inward hopping of S at the W (110) facet, 1.8 S atoms/nm² coverage, out of the favoured surface site into the favoured site 2.15 to 4.3 Å below the surface
functional: rev-vdW-DF2
remark: not checked against measurements; the highest saddle was missed, so the barrier is only a lower bound; rough, as the saddle is mainly a motion of other atoms; the saddle leads to a state with a displaced host atom
rate prefactor (300 °C): 2.7e+12 s⁻¹